Simulation summary

La3AsSe3 (R3c, #161) by r²SCAN+rVV10 -> shear modulus 39 GPa, Young's modulus 98 GPa
ScHf4TaSi4 (P4/mnc, #128) by r²SCAN -> shear modulus 110 GPa, Young's modulus 267 GPa
Nb2MnFeSi2 (P21/m, #11) by r²SCAN -> shear modulus 110 GPa, Young's modulus 275 GPa
La2Mn2Ni15 (R-3m, #166) by r²SCAN -> shear modulus 73 GPa, Young's modulus 188 GPa
Mg3ZnO4 (Cmmm) by r²SCAN -> shear modulus 118 GPa, Young's modulus 288 GPa
Li2Ti4N5 (P-3m1, #164) by r²SCAN -> shear modulus 159 GPa, Young's modulus 373 GPa
Mg2GaAlAs2Te2 (Pm) by r²SCAN+rVV10 -> shear modulus 24 GPa, Young's modulus 63 GPa
Mg4HfTi3N8 (C2/m, #12) by r²SCAN+rVV10 -> shear modulus 165 GPa, Young's modulus 394 GPa
Ta3Ga2N (P4132) by r²SCAN -> shear modulus 113 GPa, Young's modulus 291 GPa
TaW2Co2NiB3 (P21/c, #14) by DFT-LDA -> shear modulus 205 GPa, Young's modulus 516 GPa
YbNiInGa (Pnma) by r²SCAN -> shear modulus 36 GPa, Young's modulus 93 GPa
CaCuAl (Imma, #74) by r²SCAN -> shear modulus 43 GPa, Young's modulus 107 GPa
Ta3In2C2 (P-3m1) by r²SCAN -> shear modulus 99 GPa, Young's modulus 251 GPa
NiTa2O6 (P321, #150) by r²SCAN+U -> shear modulus 109 GPa, Young's modulus 281 GPa
Ti2GeO6 (Pbcn, #60) by r²SCAN -> shear modulus 110 GPa, Young's modulus 286 GPa
Co5Si (Pmmn, #59) by r²SCAN -> shear modulus 71 GPa, Young's modulus 189 GPa
Ti14Nb5O4N17 (P-1, #2) by r²SCAN -> shear modulus 153 GPa, Young's modulus 382 GPa
RaCu2TiS4 (P2221, #17) by r²SCAN+rVV10 -> shear modulus 23 GPa, Young's modulus 59 GPa
Li2Sr4BiAsTe2 (Pmmn, #59) by r²SCAN+rVV10 -> shear modulus 27 GPa, Young's modulus 65 GPa
MnCoP (Pnma, #62) by r²SCAN -> shear modulus 114 GPa, Young's modulus 281 GPa
Mn2O3(SeO4) (P-3, #147) by r²SCAN+U+rVV10 -> shear modulus 31 GPa, Young's modulus 75 GPa
Fe7Co2 (P-3m1) by r²SCAN -> shear modulus 99 GPa, Young's modulus 255 GPa
Li2MgO2 (Ibca, #73) by r²SCAN -> shear modulus 55 GPa, Young's modulus 138 GPa
LiPt (P-6m2, #187) by GGA-PBEsol -> shear modulus 58 GPa, Young's modulus 151 GPa
LaPd6Sn (P4/mmm, #123) by r²SCAN -> shear modulus 46 GPa, Young's modulus 124 GPa
LiCa2Mg12Ni4AlO20 (P-1, #2) by r²SCAN+U+rVV10 -> shear modulus 122 GPa, Young's modulus 295 GPa
BeSc2S4 (Pnma, #62) by r²SCAN -> shear modulus 43 GPa, Young's modulus 109 GPa
CaFe4Si2 (P42/mnm, #136) by r²SCAN -> shear modulus 52 GPa, Young's modulus 134 GPa
Y2TeO6 (P321, #150) by r²SCAN -> shear modulus 49 GPa, Young's modulus 131 GPa
Ag4GaTa3O12 (P21/m) by r²SCAN -> shear modulus 86 GPa, Young's modulus 225 GPa
Ca6CoCr5O24 (I-4m2, #119) by r²SCAN+U -> shear modulus 29 GPa, Young's modulus 78 GPa
Zr4C2O (C2/m, #12) by r²SCAN -> shear modulus 108 GPa, Young's modulus 268 GPa